Relaxed structures from a DFT study of N on O's site near the interface of amorphous HfO2 on amorphous InGaZn4O7

They can include metastable forms and reference structures, such as a clean host or a free molecule. Learned potentials proposed many of the starting structures, and made any amorphous part.

A periodic cell (Ga11Hf40In11NO156Zn44, charge +1, net moment 2 μB), relaxed in r2SCAN:
263
Lattice="11 0 0 0 11 0 0 0 26.5684" pbc="T T T"
O 4.419 8.623 0.108
O 10.957 7.115 0.566
O 2.963 6.501 0.666
In 1.405 2.551 0.848
O 6.777 8.965 0.912
O 9.715 9.479 0.897
Zn 0.094 10.822 1.019
Zn 7.354 7.114 1.121
O 1.892 10.029 1.12
O 6.153 5.584 1.337
O 5.18 0.003 1.441
Zn 5.922 1.792 1.446
Zn 2.861 8.41 1.399
O 1.292 4.51 1.483
In 7.996 10.498 1.604
O 10.817 1.576 2.024
Zn 4.41 6.072 1.997
Zn 3.299 0.073 2.072
Zn 10.155 7.91 2.195
O 7.771 1.443 2.3
O 2.584 1.862 2.459
O 5.344 3.264 2.515
Zn 5.532 9.16 2.463
O 8.858 4.131 2.675
Zn 6.882 4.377 2.712
Ga 9.261 2.369 2.786
O 8.41 7.252 2.793
O 4.181 7.88 2.882
Zn 1.448 5.204 3.229
O 3.44 5.45 3.612
O 7.051 9.947 3.566
Zn 0.954 1.852 3.722
In 3.7 3.229 3.715
O 0.082 6.519 3.659
O 10.242 9.188 3.915
N 3.927 10.608 3.921
In 9.013 5.706 4.134
Zn 5.744 0.169 4.393
O 1.694 3.545 4.428
O 9.928 1.89 4.516
Zn 8.197 8.691 4.47
O 7.05 4.876 4.625
Ga 3.569 7.051 4.646
O 2.146 8.358 4.58
Zn 10.115 10.951 4.74
Ga 0.362 7.96 4.787
O 4.981 2.069 5.006
O 1.224 0.315 5.102
Ga 2.687 10.037 5.187
Zn 6.331 3.357 5.492
O 8.251 7.194 5.675
O 5.035 7.403 5.699
Zn 1.029 4.702 5.919
O 10.029 4.97 5.867
Zn 9.54 3.078 6.115
Zn 6.498 6.15 6.103
O 8.867 10.389 6.111
O 2.374 6.109 6.252
O 5.986 10.857 6.383
O 0.066 7.942 6.592
Ga 1.156 1.364 6.656
O 7.744 2.428 6.727
Zn 4.652 1.321 6.759
Zn 5.336 8.992 6.76
Ga 7.669 0.511 6.941
O 0.446 3.016 6.926
O 5.327 4.513 6.877
O 3.256 9.479 6.896
In 9.442 6.583 7.34
O 2.832 1.127 7.391
Zn 10.178 9.579 7.39
Zn 3.688 5.306 7.489
Zn 1.974 7.684 7.56
O 0.061 0.325 7.713
O 7.605 5.536 7.971
O 6.329 8.353 8.35
In 6.563 3.666 8.423
O 5.214 2.029 8.493
Ga 2.649 10.469 8.476
Zn 0.629 3.897 8.725
O 10.674 5.581 8.736
O 7.684 0.284 8.752
O 3.47 6.912 8.844
O 9.378 8.397 8.761
O 1.427 9.112 8.841
O 2.594 4.159 8.88
Zn 3.305 2.371 9.211
Ga 0.224 0.939 9.453
Zn 4.621 8.366 9.459
Zn 5.732 0.563 9.627
In 6.728 6.472 9.614
O 4.185 10.262 9.594
O 2.032 0.795 9.831
O 10.667 2.613 9.823
In 7.69 9.359 9.808
O 5.333 4.905 10.023
In 10.928 8.95 10.325
Zn 8.262 1.367 10.43
O 7.361 3.133 10.406
In 3.278 5.522 10.448
O 10.088 10.891 10.391
Ga 10.275 5.925 10.473
O 8.423 6.13 10.883
O 6.043 8.01 10.862
O 4.073 2.107 11.035
O 6.892 0.001 11.098
O 0.536 7.118 11.079
Zn 5.569 3.368 11.362
O 8.927 8.879 11.508
In 3.322 10.997 11.53
Zn 8.41 4.276 11.642
O 10.411 4.564 11.731
Zn 10.77 2.642 11.783
O 1.579 9.809 11.926
O 2.284 4.6 12.077
O 3.706 6.9 12.093
Zn 2.063 7.97 12.171
O 9.079 1.614 12.294
Zn 9.405 10.641 12.251
Zn 2.747 2.677 12.402
Zn 8.294 7.392 12.552
Ga 5.16 7.957 12.58
O 4.702 9.748 12.589
Zn 6.372 10.787 12.945
O 1.019 1.838 12.984
Zn 0.567 5.459 13.067
O 5.142 4.019 13.163
O 6.54 7.027 13.42
O 3.712 0.957 13.457
O 8.181 4.115 13.57
Zn 3.488 5.138 13.603
Zn 1.044 10.882 13.693
O 6.542 1.62 13.786
O 1.39 7.129 13.776
Ga 8.271 2.283 13.865
O 9.548 6.676 13.881
O 10.209 9.986 13.877
Zn 6.479 5.087 13.986
Zn 10.746 8.135 14.317
O 7.158 9.589 14.281
O 2.96 3.225 14.405
O 10.943 4.284 14.641
Zn 4.076 10.274 14.599
Hf 4.81 2.243 14.676
O 4.516 8.216 14.722
O 2.183 9.742 14.886
Hf 1.146 2.709 14.996
O 9.317 1.534 15.181
Hf 9.288 5.268 15.34
O 3.119 5.77 15.43
Hf 2.577 7.725 15.414
Hf 8.738 10.334 15.365
Hf 6.505 7.846 15.522
O 0.98 0.876 15.619
O 7.269 5.899 15.616
O 4.762 0.693 16.019
O 5.13 3.778 16.033
O 8.465 8.352 16.112
O 8.215 3.769 16.243
O 0.641 7.96 16.151
O 7.531 0.472 16.537
O 10.238 10.015 16.625
O 1.856 3.318 16.828
Hf 1.305 10.28 16.863
O 5.38 6.557 17.021
O 5.87 9.099 17.007
Hf 3.412 4.638 17.102
O 9.822 6.029 17.13
Hf 8.748 2.062 17.214
O 2.895 8.764 17.195
Hf 6.613 4.716 17.376
Hf 10.085 8.04 17.446
Hf 5.844 0.062 17.656
O 1.954 0.681 18.1
O 10.27 3.512 18.07
Hf 4.467 7.919 18.188
O 10.16 1.033 18.312
O 7.253 2.851 18.325
O 2.979 6.208 18.319
Hf 0.924 2.292 18.526
O 4.898 4.251 18.502
O 0.32 9.387 18.644
O 7.701 5.818 18.768
O 8.758 8.644 18.925
O 7.504 0.264 18.999
O 4.732 9.869 18.972
O 5.096 1.477 19.215
Hf 9.59 5.092 19.19
O 2.326 3.77 19.259
O 0.303 6.829 19.344
Hf 9.37 10.587 19.571
O 5.64 7.396 19.822
Hf 4.194 3.209 20.085
Hf 1.868 5.656 20.083
Hf 7.218 1.965 20.28
Hf 7.673 7.626 20.27
O 8.655 3.615 20.381
Hf 1.072 8.742 20.354
O 0.644 1.972 20.536
O 2.77 7.561 20.614
O 2.408 10.275 20.598
Hf 4.367 10.948 20.568
O 10.963 4.651 20.742
O 8.98 1.102 20.855
O 8.989 6.363 20.978
O 5.916 3.383 21.111
O 10.893 10.323 21.063
O 3.347 1.641 21.215
O 3.621 5.018 21.182
O 8.367 9.492 21.294
O 6.185 0.497 21.426
Hf 10.019 2.717 21.57
Hf 4.707 7.349 21.652
Hf 1.59 0.681 21.856
O 4.741 9.411 21.891
O 6.735 7.937 22.138
O 10.983 7.967 22.062
O 1.43 5.928 22.318
Hf 10.269 5.875 22.473
O 7.904 2.53 22.717
O 5.775 5.855 22.652
Hf 6.656 9.99 22.66
Hf 9.934 9.822 22.862
O 10.853 1.16 22.962
O 1.823 3.268 23.01
Hf 6.55 4.032 22.951
Hf 3.022 4.718 23.142
O 1.604 9.732 23.073
O 10.362 3.924 23.2
O 3.588 7.246 23.36
O 8.295 5.4 23.522
Hf 1.568 7.714 23.46
O 4.659 3.469 23.626
O 8.32 10.843 23.563
O 2.35 0.979 23.826
O 8.882 8.199 23.761
Hf 7.13 7.058 24.089
O 5.764 0.616 24.233
Hf 0.596 2.467 24.477
O 0.002 6.704 24.492
O 6.11 8.878 24.476
Hf 7.773 1.446 24.643
Hf 4.043 1.855 24.782
O 10.764 9.674 24.792
Zn 9.163 4.1 24.864
O 2.511 5.64 24.888
O 7.149 3.515 25.02
O 9.542 2.157 25.117
Hf 1.844 10.411 25.121
O 5.621 6.106 25.254
O 2.157 8.372 25.29
Hf 3.929 7.151 25.476
O 3.714 0.03 25.729
O 2.485 2.868 25.651
O 0.05 4.084 25.747
Hf 9.861 8.075 25.656
O 8.184 7.002 25.919
O 0.774 0.928 26.034
Hf 5.602 10.179 26.03
O 7.351 0.338 26.301
O 5.235 2.627 26.339
Zn 5.932 4.456 26.294
Hf 1.117 5.663 26.404

A periodic cell (Ga11Hf40In11NO156Zn44, charge +4, net moment 1 μB), relaxed in r2SCAN:
263
Lattice="11 0 0 0 11 0 0 0 26.5684" pbc="T T T"
O 4.411 8.716 0.336
O 0.186 7.257 0.607
O 3.066 6.538 0.661
O 6.916 8.983 0.655
In 1.279 2.626 0.82
Zn 2.37 8.342 0.909
O 9.682 9.489 0.899
Zn 10.974 10.907 0.897
O 1.739 10.077 1.05
Zn 7.394 7.067 1.055
O 6.128 5.607 1.309
Zn 3.267 0.226 1.363
Zn 5.855 1.916 1.436
O 1.456 4.563 1.461
O 5.179 0.066 1.559
In 7.981 10.557 1.559
Zn 4.268 5.558 1.898
O 10.678 1.613 1.965
Zn 5.566 9.099 2.019
Zn 10.162 7.913 2.203
O 2.494 1.73 2.381
O 5.072 3.502 2.418
O 7.59 1.432 2.485
O 8.77 4.099 2.657
Zn 6.793 4.413 2.706
O 8.412 7.21 2.743
Ga 9.155 2.347 2.833
Zn 1.406 5.218 3.22
O 4.179 9 3.421
O 7.017 9.82 3.403
Zn 0.873 1.744 3.646
O 3.346 5.588 3.644
In 3.578 3.073 3.704
O 0.007 6.442 3.698
O 10.235 9.119 3.926
In 8.942 5.649 4.128
N 4.08 10.059 4.051
Zn 5.956 0.245 4.181
O 1.627 3.468 4.362
Zn 8.137 8.606 4.394
O 9.913 1.808 4.509
O 6.976 4.784 4.622
O 2.095 8.204 4.715
Zn 10.067 10.872 4.746
Ga 0.276 7.866 4.839
O 4.96 1.9 4.867
O 1.256 0.242 5.081
Ga 3.324 6.758 5.098
Ga 2.54 9.889 5.336
Zn 6.247 3.257 5.482
O 8.165 7.131 5.636
O 4.944 7.313 5.707
Zn 0.899 4.559 5.881
O 9.93 4.886 5.873
Zn 9.464 2.989 6.131
Zn 6.426 6.06 6.087
O 8.837 10.3 6.104
O 5.993 10.77 6.206
O 2.255 5.89 6.411
O 10.973 7.834 6.635
Zn 4.62 1.14 6.695
Ga 1.131 1.31 6.651
O 7.678 2.335 6.688
Zn 5.353 8.927 6.733
Ga 7.622 0.417 6.918
O 0.374 2.939 6.927
O 5.264 4.417 6.858
O 3.374 9.577 6.921
In 9.345 6.523 7.333
O 2.803 1.125 7.38
Zn 10.12 9.513 7.434
Zn 3.664 5.135 7.647
O 0.033 0.257 7.689
O 7.573 5.442 7.952
Zn 1.558 7.272 7.955
O 6.268 8.261 8.33
O 5.191 1.915 8.418
In 6.522 3.567 8.41
Ga 2.607 10.382 8.501
O 7.612 0.189 8.723
Zn 0.615 3.87 8.723
O 10.86 5.703 8.678
O 9.318 8.329 8.794
O 1.347 9.036 8.831
O 3.346 6.811 8.901
O 2.563 4.068 8.958
Zn 3.288 2.269 9.176
Ga 0.185 0.912 9.424
Zn 4.556 8.274 9.43
Zn 5.684 0.493 9.626
In 6.705 6.406 9.594
O 4.14 10.175 9.621
O 1.987 0.711 9.81
O 10.65 2.594 9.798
In 7.642 9.298 9.831
O 5.302 4.845 9.984
Zn 8.236 1.309 10.417
O 7.343 3.084 10.384
Ga 10.3 5.927 10.434
In 10.893 8.965 10.391
O 10.027 10.895 10.376
In 3.272 5.445 10.532
O 8.439 6.103 10.82
O 6.022 7.956 10.837
O 4.061 2.055 11.001
O 0.535 7.116 11.086
O 6.867 10.964 11.094
Zn 5.565 3.307 11.365
O 8.919 8.88 11.543
In 3.3 10.96 11.539
Zn 8.421 4.244 11.6
O 10.42 4.551 11.676
Zn 10.779 2.625 11.767
O 1.539 9.788 11.939
O 2.257 4.567 12.135
O 3.693 6.878 12.126
Zn 2.052 7.95 12.193
O 9.075 1.617 12.278
Zn 9.385 10.651 12.28
Zn 2.765 2.643 12.416
Zn 8.288 7.347 12.517
Ga 5.158 7.941 12.562
O 4.691 9.726 12.602
Zn 6.344 10.798 12.945
O 1.015 1.821 12.991
O 5.131 4.022 13.142
Zn 0.535 5.471 13.059
O 3.731 0.969 13.436
O 6.543 7.043 13.419
O 8.176 4.127 13.539
Zn 3.475 5.125 13.643
Zn 1.036 10.884 13.708
O 6.539 1.63 13.762
Ga 8.267 2.294 13.841
O 9.56 6.654 13.833
O 1.352 7.152 13.813
O 10.191 10.021 13.936
Zn 6.471 5.093 13.972
Zn 10.687 8.15 14.306
O 7.127 9.62 14.321
O 2.964 3.216 14.431
O 10.931 4.273 14.621
Zn 4.099 10.293 14.607
Hf 4.817 2.254 14.678
O 4.517 8.218 14.76
O 2.209 9.795 14.894
Hf 1.138 2.709 14.985
O 9.305 1.547 15.166
Hf 9.286 5.272 15.306
O 3.096 5.808 15.444
Hf 2.58 7.774 15.403
Hf 8.694 10.359 15.378
Hf 6.517 7.863 15.526
O 7.286 5.923 15.606
O 0.956 0.896 15.669
O 4.754 0.704 16.016
O 5.141 3.808 16.016
O 0.58 8.177 16.139
O 8.567 8.375 16.09
O 8.218 3.78 16.224
O 7.492 0.524 16.509
O 1.845 3.357 16.823
O 10.145 10.19 16.844
Hf 1.325 10.303 16.888
O 5.393 6.572 17.02
O 5.91 9.109 17.023
Hf 3.421 4.664 17.09
O 9.883 5.988 17.112
Hf 8.727 2.088 17.179
O 2.894 8.77 17.192
Hf 6.618 4.748 17.367
Hf 10.138 7.973 17.524
Hf 5.835 0.083 17.654
O 2.022 0.685 18.125
O 10.239 3.4 18.142
O 10.221 0.948 18.201
Hf 4.479 7.937 18.186
O 7.278 2.893 18.329
O 2.989 6.231 18.323
Hf 1.012 2.317 18.5
O 4.91 4.278 18.488
O 7.725 5.847 18.743
O 0.375 9.349 18.672
O 8.753 8.637 18.912
O 7.525 0.282 18.969
O 4.713 9.893 18.957
O 5.125 1.506 19.209
O 2.343 3.798 19.245
Hf 9.581 5.097 19.198
O 0.27 6.799 19.29
Hf 9.351 10.551 19.57
O 5.657 7.431 19.827
Hf 4.223 3.244 20.08
Hf 1.887 5.69 20.061
Hf 7.231 1.997 20.27
Hf 7.678 7.661 20.286
O 8.644 3.681 20.421
Hf 1.1 8.792 20.41
O 0.654 1.996 20.506
Hf 4.375 10.984 20.549
O 2.777 7.586 20.607
O 2.416 10.311 20.61
O 9.033 1.161 20.748
O 10.975 4.668 20.761
O 9.028 6.404 20.927
O 5.932 3.411 21.103
O 10.889 10.35 21.07
O 3.357 1.678 21.189
O 3.633 5.052 21.17
O 8.39 9.525 21.287
O 6.211 0.51 21.404
Hf 10.034 2.751 21.557
Hf 4.722 7.391 21.655
Hf 1.606 0.735 21.838
O 4.744 9.453 21.876
O 10.971 7.983 22.115
O 6.751 7.992 22.178
O 1.455 5.974 22.332
Hf 10.288 5.886 22.426
O 7.913 2.515 22.666
O 5.769 5.892 22.663
Hf 6.605 10.057 22.691
O 10.867 1.19 22.948
Hf 6.613 4.079 22.927
Hf 9.927 9.873 22.874
O 1.852 3.324 22.995
Hf 3.069 4.765 23.129
O 1.594 9.748 23.061
O 10.366 3.95 23.224
O 8.331 5.503 23.398
O 3.612 7.338 23.357
Hf 1.587 7.727 23.494
O 4.698 3.514 23.629
O 8.304 10.883 23.57
O 2.382 1.012 23.813
O 8.843 8.308 23.866
Hf 7.173 7.056 24.077
O 5.737 0.539 24.222
Hf 0.582 2.538 24.442
O 5.877 8.796 24.542
Hf 7.817 1.554 24.617
O 0.054 6.743 24.57
Hf 4.032 1.986 24.837
O 10.796 9.701 24.819
O 7.226 3.616 24.937
Zn 9.178 4.198 24.92
O 2.611 5.763 24.882
O 9.57 2.155 25.108
Hf 1.798 10.489 25.051
O 5.679 6.135 25.273
O 2.269 8.473 25.315
Hf 4.101 7.297 25.446
O 2.426 2.966 25.626
Hf 9.876 8.099 25.692
O 0.035 4.134 25.807
O 3.676 0.134 25.859
O 8.304 6.862 25.91
O 0.77 1.004 26.003
Hf 5.625 10.271 25.961
Zn 5.969 4.424 26.227
O 7.294 0.479 26.328
O 5.163 2.631 26.346
Hf 1.191 5.688 26.342

A periodic cell (Ga11Hf40In11NO156Zn44, charge -1), relaxed in r2SCAN:
263
Lattice="11 0 0 0 11 0 0 0 26.5684" pbc="T T T"
O 4.386 8.619 0.023
O 2.958 6.444 0.612
O 10.925 7.123 0.558
In 1.432 2.567 0.833
O 9.683 9.502 0.911
O 6.669 9.003 1.018
Zn 0.096 10.819 1.032
Zn 7.265 7.173 1.145
O 1.897 10.02 1.14
O 6.183 5.551 1.291
O 5.171 0.082 1.38
Zn 2.903 8.407 1.364
Zn 5.832 1.878 1.453
O 1.253 4.524 1.474
In 7.937 10.539 1.604
Zn 4.397 5.928 1.927
O 10.823 1.586 2.019
Zn 3.31 0.081 2.142
O 7.753 1.524 2.216
Zn 10.138 7.931 2.192
O 2.584 1.892 2.447
O 5.321 3.333 2.582
Zn 5.411 9.329 2.644
O 8.879 4.147 2.689
Zn 6.905 4.387 2.7
O 4.243 7.755 2.74
Ga 9.261 2.376 2.762
O 8.397 7.266 2.801
Zn 1.44 5.188 3.237
O 3.415 5.436 3.629
O 7.142 10.059 3.614
Zn 0.958 1.826 3.707
O 0.079 6.511 3.67
In 3.681 3.213 3.767
O 10.276 9.175 3.918
N 4.083 10.476 3.853
In 9.024 5.72 4.136
Zn 5.742 0.263 4.426
O 1.661 3.527 4.445
Zn 8.189 8.679 4.42
O 9.902 1.874 4.499
Ga 3.686 7.133 4.452
O 7.06 4.913 4.625
O 2.194 8.318 4.584
Zn 10.117 10.938 4.711
Ga 0.408 7.953 4.786
O 1.266 0.302 5.075
O 4.989 2.137 5.082
Ga 2.822 10.036 5.09
Zn 6.336 3.414 5.5
O 8.253 7.219 5.683
O 5.035 7.417 5.663
Zn 0.993 4.661 5.948
O 10.001 4.949 5.88
Zn 9.534 3.052 6.096
Zn 6.504 6.183 6.097
O 8.914 10.447 6.148
O 2.252 6.031 6.418
O 6.004 10.876 6.421
Ga 1.182 1.328 6.631
O 0.057 7.946 6.585
Zn 5.319 9.011 6.737
Zn 4.654 1.312 6.786
O 7.743 2.447 6.754
O 0.414 2.953 6.94
O 5.353 4.564 6.914
O 3.281 9.521 6.876
Ga 7.68 0.53 6.955
In 9.455 6.576 7.331
O 2.841 1.163 7.432
Zn 10.178 9.569 7.373
Zn 3.676 5.288 7.481
Zn 1.949 7.623 7.581
O 0.175 0.243 7.741
O 7.637 5.536 7.997
O 6.334 8.355 8.337
In 6.587 3.667 8.428
O 5.235 2.037 8.518
Ga 2.647 10.453 8.455
Zn 0.638 3.884 8.715
O 10.677 5.568 8.741
O 7.71 0.286 8.769
O 9.395 8.393 8.768
O 2.594 4.132 8.922
O 3.519 6.891 8.872
O 1.497 9.044 8.883
Zn 3.311 2.348 9.218
Zn 4.624 8.374 9.444
Ga 0.248 0.925 9.457
Zn 5.745 0.554 9.626
In 6.721 6.472 9.608
O 4.197 10.266 9.589
O 10.668 2.594 9.817
In 7.699 9.351 9.801
O 2.045 0.764 9.858
O 5.357 4.893 10.057
In 10.947 8.939 10.317
Zn 8.272 1.357 10.438
O 7.373 3.12 10.417
O 10.112 10.879 10.402
In 3.3 5.504 10.455
Ga 10.268 5.916 10.471
O 8.418 6.127 10.889
O 6.048 8.01 10.858
O 4.078 2.097 11.051
O 0.518 7.106 11.102
O 6.897 10.992 11.105
Zn 5.578 3.349 11.37
O 8.928 8.873 11.507
In 3.327 10.98 11.527
Zn 8.405 4.273 11.642
O 10.406 4.549 11.727
Zn 10.76 2.627 11.776
O 1.585 9.787 11.936
O 2.279 4.597 12.08
O 3.714 6.883 12.114
Zn 2.067 7.948 12.177
O 9.078 1.597 12.307
Zn 9.409 10.626 12.256
Zn 2.736 2.668 12.39
Zn 8.299 7.389 12.551
Ga 5.168 7.948 12.576
O 4.708 9.737 12.589
O 1.014 1.819 12.966
Zn 6.375 10.782 12.952
Zn 0.562 5.453 13.061
O 5.138 4.011 13.171
O 6.546 7.026 13.421
O 3.709 0.934 13.463
O 8.172 4.103 13.565
Zn 3.479 5.125 13.61
Zn 1.048 10.858 13.687
O 6.537 1.618 13.79
O 1.393 7.114 13.785
Ga 8.269 2.272 13.88
O 9.549 6.662 13.879
O 10.209 9.967 13.883
Zn 6.472 5.086 13.981
Zn 10.748 8.117 14.336
O 7.166 9.588 14.285
O 2.943 3.205 14.385
O 10.929 4.266 14.624
Zn 4.076 10.261 14.604
Hf 4.796 2.238 14.678
O 4.521 8.211 14.729
O 2.184 9.717 14.881
Hf 1.129 2.688 14.98
O 9.326 1.528 15.19
Hf 9.275 5.249 15.332
O 3.11 5.751 15.435
Hf 2.584 7.709 15.426
Hf 8.747 10.318 15.379
Hf 6.51 7.844 15.534
O 0.987 0.85 15.595
O 7.261 5.89 15.609
O 4.758 0.69 16.022
O 5.097 3.764 16.04
O 8.471 8.34 16.113
O 8.192 3.748 16.225
O 0.652 7.935 16.16
O 7.528 0.465 16.53
O 10.255 9.987 16.627
O 1.834 3.304 16.8
Hf 1.315 10.272 16.865
O 5.381 6.575 17.013
O 5.878 9.107 17.015
Hf 3.383 4.628 17.123
O 9.815 6.016 17.105
Hf 8.726 2.06 17.235
O 2.905 8.779 17.189
Hf 6.603 4.716 17.377
Hf 10.111 8.017 17.475
Hf 5.842 0.077 17.668
O 1.954 0.687 18.085
O 10.252 3.507 18.054
Hf 4.47 7.926 18.192
O 10.165 1.021 18.284
O 7.241 2.874 18.334
O 2.968 6.231 18.304
Hf 0.908 2.293 18.512
O 4.887 4.277 18.5
O 0.348 9.377 18.649
O 7.69 5.819 18.73
O 8.752 8.667 18.905
O 7.504 0.309 18.992
O 4.723 9.884 18.97
O 5.077 1.492 19.198
O 2.318 3.8 19.201
Hf 9.578 5.109 19.174
O 0.258 6.816 19.278
Hf 9.361 10.603 19.575
O 5.634 7.416 19.823
Hf 4.185 3.225 20.085
Hf 1.83 5.668 20.076
Hf 7.216 2.001 20.326
Hf 7.665 7.681 20.283
O 8.659 3.646 20.367
Hf 1.079 8.785 20.385
O 0.641 1.986 20.509
O 2.751 7.564 20.604
O 2.4 10.309 20.616
Hf 4.358 10.974 20.566
O 10.957 4.664 20.718
O 8.995 1.135 20.828
O 8.98 6.397 20.933
O 5.894 3.427 21.097
O 10.881 10.348 21.055
O 3.344 1.669 21.206
O 3.553 4.983 21.187
O 8.354 9.517 21.268
O 6.169 0.524 21.415
Hf 10.026 2.753 21.559
Hf 4.695 7.375 21.665
Hf 1.583 0.731 21.882
O 4.73 9.44 21.88
O 10.964 7.978 22.045
O 6.723 7.974 22.141
O 1.397 5.93 22.301
Hf 10.204 5.91 22.483
O 7.853 2.55 22.632
O 5.743 5.883 22.619
Hf 6.631 10.029 22.686
O 10.816 1.158 22.934
O 1.704 3.195 22.896
Hf 9.931 9.871 22.875
Hf 6.533 4.07 22.971
Hf 2.91 4.63 23.12
O 1.561 9.728 23.069
O 10.301 3.957 23.192
O 3.574 7.332 23.356
O 8.277 5.495 23.455
Hf 1.54 7.701 23.464
O 8.308 10.902 23.51
O 4.607 3.481 23.601
O 2.308 0.983 23.839
O 8.868 8.259 23.763
Hf 7.118 7.099 24.096
O 5.746 0.635 24.216
Hf 0.532 2.45 24.488
O 10.941 6.726 24.477
O 6.123 8.92 24.468
Hf 7.757 1.487 24.64
Hf 4.058 1.892 24.848
O 2.426 5.677 24.802
O 10.73 9.731 24.808
Zn 9.141 4.13 24.887
O 7.182 3.566 24.955
O 9.544 2.11 25.091
Hf 1.835 10.413 25.127
O 5.606 6.109 25.221
O 2.088 8.359 25.303
Hf 3.904 7.126 25.441
O 2.395 2.946 25.562
O 3.691 0.033 25.71
O 10.989 4.111 25.736
Hf 9.835 8.123 25.664
O 8.14 7.09 25.936
O 0.79 0.936 26.061
Hf 5.577 10.198 26.054
O 7.375 0.301 26.243
Zn 5.933 4.413 26.25
O 5.096 2.645 26.358
Hf 1.079 5.673 26.385
